Calculations on Nb₂IrCu [P4/mmm] with DFT (r2SCAN) yield an energy of formation of -0.22 eV/atom.